Simulation summary

A C atom (in C6H14NSi; bonded to 3 H and Si; one of 2 alike) of the adsorbed product of the step O-H* + SiMe3(NC4H8) → O-SiMe2(NC4H8)* + CH4 on α-cristobalite SiO2(101) with 4.9 single silanols per nm² (coverage 0.61 per nm²) was studied in r²SCAN ΔSCF on r²SCAN+rVV10 geometries (remark: not checked against measurements; the product may have lower forms), where its core-level C 1s binding-energy shift (relative to C bonded to 3 H and Si in gaseous SiMe3(NC4H8)) equals 0.31 eV, its initial-state part of the C 1s shift (relative to C bonded to 3 H and Si in gaseous SiMe3(NC4H8)) equals 0.87 eV and its final-state (screening) part of the C 1s shift (relative to C bonded to 3 H and Si in gaseous SiMe3(NC4H8)) equals -0.56 eV.